Lu2BiSbO6 (space group R3), +1% biaxial strain in the (0001) plane, other dimensions held; DFT (PBEsol); mean distance to the nearest neighbour: 2.109 Å; shortest distance from Sb to its first shell of neighbours: 2.051 Å; longest distance from Sb to its first shell of neighbours: 2.051 Å
rhombohedral ZnCdSeTe (space group R3m); hybrid DFT (HSE06); calculated band gap: 0.8 eV
rhombohedral Nb3W2TiC3 (space group R3); MACE-MPA-0 (machine-learned potential); volume: 13 Å³ per atom
monoclinic VLiSe3 (space group Cm); BEEF-vdW; volume: 27 Å³ per atom
BaSrCa2Sb2O (space group I4mm), -3.6% biaxial strain in the (001) plane, other dimensions held; hybrid DFT (HSE06); calculated band gap: 1.0 eV
cubic Ni7Li (space group Fm-3m); DFT (PBEsol); density of states within about 0.2 eV of the Fermi level: 1.099 states/eV per atom; spin polarisation near the Fermi level: -63.19 %; shear modulus (Hill average): 95.56 GPa; Young's modulus (Hill average): 246.2 GPa; elastic constant C11: 266.4 GPa; elastic constant C12: 157.9 GPa
tetragonal Rh2MoW (space group P4/mmm); SCAN; formation energy: -0.2 eV per atom
monoclinic CsH2N (space group P21/m); hybrid DFT (HSE06); calculated band gap: 3.3 eV
rhombohedral In4HgAs4Te (space group R3m); HISS; mean electron effective mass: 0.03 electron masses
tetragonal AlFeMn2 (space group P4/mmm); DFT (r2SCAN) (remark: doubtful: it relaxed to a cell whose proportions differ from the given one's by over 8%); longitudinal speed of sound in a polycrystal: 6.189 km/s; transverse speed of sound in a polycrystal: 3.511 km/s; elastic Debye temperature: 489.3 K
tetragonal Cu5AuPt2 (space group I4/mmm); hybrid DFT (HSE06); density of states within about 0.2 eV of the Fermi level: 0.217 states/eV per atom
LiAlTe2O8 (space group C2/m); DFT (r2SCAN); formation energy: -1.5 eV per atom